| crystal | symmetry | case | method | result |
|---|---|---|---|---|
| EuRh2 (100) surface | Fd-3m | half a plane of Rh termination above Eu | r²SCAN | surface relaxation Δz of the outer Rh atoms (relative to the slab center, outward positive) -0.24 angstrom |
| GdO4Sr2 (010) surface | Pbam | O termination above Sr | r²SCAN | surface relaxation Δz of the outer O atoms (relative to the slab center, outward positive) -0.12 angstrom |
| Fe2CrSi | Fm-3m | (110) surface, ending in Fe2CrSi over Fe2CrSi | r²SCAN | surface relaxation Δz of the outer Fe atoms (relative to the slab center, outward positive) 0.09 angstrom; surface relaxation Δz of the outer Si atoms (relative to the slab center, outward positive) -0.05 angstrom; surface relaxation Δz of the outer Cr atoms (relative to the slab center, outward positive) 0.05 angstrom |
| Ag2CeGe2 (101) surface | I4/mmm | half a plane of Ce termination above Ag | r²SCAN | surface relaxation Δz of the outer Ce atoms (relative to the slab center, outward positive) -0.37 angstrom |
| Ba3InPd3 (010) surface | Cmcm | 2 Ba termination above Pd | r²SCAN | surface relaxation Δz of the outer Ba atoms (relative to the slab center, outward positive) -0.33 angstrom |
| Ba3Sc2TaO9 | P-3m1 | (10-10) surface, ending in half a plane of O over BaScO, 2 O and BaTaO | r²SCAN | surface relaxation Δz of the outer O atoms (relative to the slab center, outward positive) 0.38 angstrom |
| CN2O4Pr2Si (001) surface | P-1 | ON termination above Pr | r²SCAN | surface relaxation Δz of the outer N atoms (relative to the slab center, outward positive) -0.08 angstrom; surface relaxation Δz of the outer O atoms (relative to the slab center, outward positive) -0.01 angstrom |
| BiSbY2 (0001) surface | R-3m | half a plane of Bi termination above Y | r2SCAN+rVV10 | surface relaxation Δz of the outer Bi atoms (relative to the slab center, outward positive) 0.05 angstrom |
| MnSiY (001) surface | P4/nmm | Y termination above Si | r²SCAN | surface relaxation Δz of the outer Y atoms (relative to the slab center, outward positive) -0.16 angstrom |
| Ni2In3 | P-3m1 | (10-10) surface, ending in half a plane of In over NiIn | r²SCAN | surface relaxation Δz of the outer In atoms (relative to the slab center, outward positive) -0.03 angstrom |
| O5PRbV (100) surface | P212121 | O termination above 2 O | r2SCAN+U | surface relaxation Δz of the outer O atoms (relative to the slab center, outward positive) -0.28 angstrom |
| AgAuP3 (010) surface | C2/m | half a plane of Ag termination above 2 P | r²SCAN | surface relaxation Δz of the outer Ag atoms (relative to the slab center, outward positive) -0.61 angstrom |
| Pt2SbY5 (001) surface | I4/mcm | half a plane of Sb termination above 2 Y | r²SCAN | surface relaxation Δz of the outer Sb atoms (relative to the slab center, outward positive) -0.24 angstrom |
| chalcopyrite AgGaSe2 (110) surface | - | Se termination above AgGa | r2SCAN+rVV10 | surface relaxation Δz of the outer Se atoms (relative to the slab center, outward positive) 0.44 angstrom |
| BPd3 (10-11) surface | P6322 | half a plane of Pd termination above Pd and Pd | r²SCAN | surface relaxation Δz of the outer Pd atoms (relative to the slab center, outward positive) -0.12 angstrom |
| GeIn4Sb2Te (110) surface | I-42m | half a plane of Sb termination above In | r2SCAN+rVV10 | surface relaxation Δz of the outer Sb atoms (relative to the slab center, outward positive) 0.53 angstrom |
| VAuAl | P4/nmm | (100) surface, ending in half a plane of VAuAl over VAuAl | r²SCAN | surface relaxation Δz of the outer Al atoms (relative to the slab center, outward positive) -0.30 angstrom; surface relaxation Δz of the outer V atoms (relative to the slab center, outward positive) -0.18 angstrom; surface relaxation Δz of the outer Au atoms (relative to the slab center, outward positive) -0.46 angstrom |
| ClH2O2Tm (10-1) surface | P21/m | O termination above H | r2SCAN+rVV10 | surface relaxation Δz of the outer O atoms (relative to the slab center, outward positive) 0.00 angstrom |
| LaSiP3 | P21/c | (010) surface, ending in P over La | r²SCAN | surface relaxation Δz of the outer P atoms (relative to the slab center, outward positive) 0.11 angstrom |
| La3N6V2 (101) surface | I4/mmm | VN termination above N | r²SCAN | surface relaxation Δz of the outer V atoms (relative to the slab center, outward positive) -0.17 angstrom; surface relaxation Δz of the outer N atoms (relative to the slab center, outward positive) 0.08 angstrom |
| Ag2GeO3 (001) surface | P212121 | Ag termination above O | r²SCAN | surface relaxation Δz of the outer Ag atoms (relative to the slab center, outward positive) -0.78 angstrom |
| NaP15 (1-10) surface | P-1 | half a plane of P termination above 2 P, 2 P, P, half a plane of P and 2 P | r2SCAN+rVV10 | surface relaxation Δz of the outer P atoms (relative to the slab center, outward positive) 0.13 angstrom |
| tetragonal As2BaNi2 (101) surface | - | As termination above Ni | r²SCAN | surface relaxation Δz of the outer As atoms (relative to the slab center, outward positive) 0.05 angstrom |
| SmOs4B4 | P42/n | (001) surface, ending in Os2B2 over Sm | r²SCAN | surface relaxation Δz of the outer B atoms (relative to the slab center, outward positive) -0.16 angstrom; surface relaxation Δz of the outer Os atoms (relative to the slab center, outward positive) -0.16 angstrom |